With OFR2, we obtain for a neutral Se vacancy (site 3 of 6) in TaW3S2Se6 [Pm] (24-atom cell, from the pure elements) (remark: doubtful: it includes the strain energy of another functional's geometry) a formation enthalpy of 2.60 eV.
Calculations on a neutral vacancy on the nitrogen sublattice (VN) (4-fold site) in Li₃H₃N₂ [Pm] (32-atom cell, from the pure elements) with DFT-HSE06 (remark: doubtful: it includes the strain energy of another functional's geometry) yield a formation enthalpy of 3.47 eV.
Calculations on a neutral nitrogen antisite on the phosphorus site (NP) (site 1 of 2) in Al₆N₃P₂As [Pm] (24-atom cell, from the pure elements) with DFT-PBEsol yield a formation enthalpy of -0.78 eV.
With mBEEF, we obtain for a neutral Ba vacancy (site 1 of 2) in Ba4MnTaO8 [Cmmm] (28-atom cell, from the pure elements) (remark: doubtful: it includes the strain energy of another functional's geometry) a formation enthalpy of 5.54 eV.
With DFT (LDA), we obtain for a neutral vacancy on the indium sublattice (VIn) (next to 4 In, 7 Mg and 1 Zn) in ordered Mg₀.₈Zn₀.₂In [P1̄] (30-atom cell, from the pure elements) (remark: doubtful: it includes the strain energy of another functional's geometry) a formation enthalpy of 0.90 eV.
With DFT-PBEsol, we obtain for a neutral palladium antisite on the copper site (PdCu) in ordered ZrPdCuGa₀.₅Al₀.₅ [P4̄m2] (32-atom cell, from the pure elements) a formation enthalpy of -0.71 eV.
With r²SCAN+rVV10, we obtain for a neutral F vacancy (site 3 of 3) in SrCuNiF6 [C2] (27-atom cell, from the pure elements) a formation enthalpy of 4.48 eV.
With DFT-r2SCAN, we obtain for neutral helium at an interstitial site (Heᵢ) in ZrWGe [Pnma] (24-atom cell, from the pure elements) a formation enthalpy of 4.25 eV.
Calculations on a neutral vacancy on the bromine sublattice (VBr) in Cu₂TeBr₆ [R3̄] (36-atom cell, from the pure elements) with DFT (LDA) (remark: doubtful: it includes the strain energy of another functional's geometry) yield a formation enthalpy of 1.80 eV.
With DFT-r2SCAN, we obtain for a neutral O vacancy in NiTeO2 [R-3m] (32-atom cell, from the pure elements) (remark: doubtful: two programs disagree under PBEsol) a formation enthalpy of 2.63 eV.
Calculations on a neutral vacancy on the fluorine sublattice (VF) in ordered Ba₀.₇₅Ca₀.₂₅F₂ [I4/mmm] (24-atom cell, from the pure elements) with DFT-PBEsol (remark: doubtful: it relaxed to a cell whose proportions differ from the given one's by over 8%) yield a formation enthalpy of 6.34 eV.
Calculations on a neutral vacancy on the nickel sublattice (VNi) in MnFe₅CoNi [Immm] (32-atom cell, from the pure elements) with PET-OMat-S (machine-learned potential) yield a formation enthalpy of 1.65 eV.